Simulation summary

Calculations on an O atom (bonded to 3 In and 1 Zn; 2.71 Å from the defect) at an O vacancy holding one H (charge -1; as H on metal; the missing O was bonded to 2 In and 2 Zn; nearest metals In at 1.5 Å, In at 2.1 Å, Zn at 2.5 Å, Zn at 2.6 Å and Ga at 3.9 Å) in amorphous InGaZnO4 of low density (5.24 g/cm³) with LAK on r2SCAN geometries (remark: such values missed their lab check; a learned potential made the glass; metals trap two of the electrons, and in HSE06 such forms are almost never as stable as charge +1) yield a NQCC C_Q for ¹⁷O of -2.35 MHz.
With r2SCAN meta-GGA, we obtain for an O atom (bonded to 1 In and 2 Ga; to 1 In, 2 Ga and 1 Zn without the defect; 2.24 Å from the defect) at an O vacancy holding one H (charge -1; as H on metal; the missing O was bonded to 2 In, 1 Ga and 1 Zn; nearest metals In at 2.0 Å, Zn at 2.0 Å, Ga at 2.5 Å, In at 2.6 Å and Zn at 3.1 Å) in amorphous 1:3:6 indium-gallium-zinc oxide (remark: such values missed their lab check; a learned potential made the glass; the structure isn't a minimum in HSE06; metals trap two of the electrons, and in HSE06 such forms are almost never as stable as charge +1; includes a lasting rearrangement of the glass) a NQCC C_Q for ¹⁷O of 4.49 MHz and a quadrupolar asymmetry parameter ηQ of 0.43.